Crystal & Case & Method & Remark & Quadrupole coupling C_Q of ²H [MHz] & Field-gradient asymmetry η \\
\hline
a-InGaZnO$_{4}$ (cooling rate 270 K/ps) & H atom (of a hydroxyl; nearest O at 0.984 and 1.71 Å; its O has Zn at 1.97 Å (which has 5 O), In at 2.13 Å (6 O)) at interstitial H (charge +1; as a hydroxyl; nearest metals Zn at 2.3 Å, In at 2.6 Å, Ga at 2.6 Å, Zn at 2.7 Å and In at 3.0 Å) & LAK on r2SCAN geometries & such values missed their lab check, which had only other elements; a learned potential made the glass & 0.227 & 0.05 \\